Calculated properties

a-HfO<sub>2</sub>-coated a-Al<sub>2</sub>O<sub>3</sub>, Hf atom (bonded to 6 O at 2.04 to 2.24 Å; 2.3 Å from the defect's centre; 3.7 Å into the amorphous HfO2 from the interface) at an O vacancy (charge +1; spin moment 1 μB; 4.1 Å into the amorphous HfO2 from the interface) in a stack by PBEsol ΔSCF on HSE06 geometries (remark: atoms' shifts narrowly missed their lab check; one small model of the interface; includes a wider rearrangement of the stack; the frozen core made Hf's shifts 21% too large in test molecules) => initial-state contribution to the Hf 4f core-level shift relative to the same atom without the defect 0.14 eV
monoclinic HfO<sub>2</sub> (P2<sub>1</sub>/c), Ti interstitial, charge +2, atom: Hf with 7 O at 2.07 to 2.25 Å and 1 Ti at 2.53 Å, 2.5 Å from the defect by r²SCAN ΔSCF (remark: such values missed their lab check, which had only other elements; the ground state's spin is unsure; the frozen core may make Hf's shifts 10 to 20% too large) => initial-state component of the hafnium 4f XPS chemical shift, referenced to the defect-free host 0.06 eV